DFT results

| Formula | Case | Functional | Interatomic distance R(B-Br) of the cleaving bond [Å] | Mayer bond order (MBO) of the B–Br bond being broken | Interatomic distance R(Zn-C) of the cleaving bond [Å] | Mayer bond order (MBO) of the Zn–C bond being broken | r(B–C) for the bond being formed [Å] | B–C Mayer bond order (forming bond) |
|---|---|---|---|---|---|---|---|---|
| the transition state of the gas-phase ligand exchange BBr(CH2CH3)2 + Zn(C2H5)2 → B(CH2CH3)3 + Zn(C2H5)Br | singlet path | ωB97X-D3(BJ) | 2.02 | 1.01 | 2.01 | 0.82 | 2.45 | 0.20 |